Computed values

β-Zr$_2$N$_2$S, As substitutional on S, 1 in every 6 substituted / GGA-PBEsol / substitution energy E$_{sub}$ 2.80 eV